DFT results

Rb2LiTbCl6(100) slab (#225) / DFT (r2SCAN) / surface energy σ: 0.22 J/m^2
SrCaTl(112) slab (#62) / DFT (PBEsol) / surface energy σ: 0.60 J/m^2
Sc3IrZn2(0001) slab (#164) / DFT (r2SCAN) / surface energy σ: 1.52 J/m^2
Be2Ge2As3P(110) slab (#5) / r2SCAN+rVV10 / surface energy σ: 1.19 J/m^2
CuCd2AlS4(110) slab (#82) / DFT (r2SCAN) / surface energy σ: 0.79 J/m^2
antiperovskite Ti3TlN(310) slab / DFT (PBEsol) / surface energy σ: 2.06 J/m^2
MgZn2S3(010) slab (#36) / r2SCAN+rVV10 / surface energy σ: 0.66 J/m^2
MnMoN2(010) slab (#57) / DFT (r2SCAN) / surface energy σ: 2.26 J/m^2
CaNi5Si2(121) slab (#71), no spin / DFT (r2SCAN) / surface energy σ: 1.68 J/m^2
Pd2In3(01-11) slab (#164) / DFT (r2SCAN) / surface energy σ: 0.91 J/m^2
L12 MgAg3(221) slab / DFT (r2SCAN) / surface energy σ: 1.03 J/m^2
ordered Sn0.75Ge0.25O2(011) slab (#71) / DFT (r2SCAN) / surface energy σ: 1.35 J/m^2
Mg2Ge2As3P(310) slab (#5) / DFT (r2SCAN) / surface energy σ: 0.77 J/m^2
CaYO(BO3) (#62), (110) face / DFT (r2SCAN) / surface energy σ: 0.91 J/m^2
CaAg3Ga2(21-32) slab (#191) / DFT (r2SCAN) / surface energy σ: 0.87 J/m^2
YMg4Pd(001) slab (#51) / DFT (r2SCAN) / surface energy σ: 1.09 J/m^2